Simulation summary

Q: What does RPBE on r²SCAN geometries give for W-for-Ti substitution in amorphous Ti35Al15N50 (averaged over the different sites) (remark: not checked against measurements; a learned potential made the glass; some hops differ from the host atom's; sites were chosen for an easy hop of the host's atom)?
A: The binding energy to a neighboring Ti vacancy (positive = attractive) is 0.05 eV and the vacancy-mechanism activation energy referenced to Ti self-diffusion, ΔEm − Eb with Eb positive for attraction is 0.11 eV.